{"compound": "tetragonal La₂Sb", "space_group": "I4/mmm", "system": "-2% equibiaxial strain in (001)", "method": "PET-OMat-S (machine-learned potential)", "E(ε) − E(0) [meV per atom]": 7.052, "mean in-plane stress (negative in compression) [GPa]": -1.744}
{"compound": "orthorhombic Fe₇Co", "space_group": "Cmmm", "system": "applied [010]–[001] shear of +2.4%", "method": "MEAM (force field)", "E(ε) − E(0) [meV per atom]": 0.774, "shear stress component [GPa]": 0.882}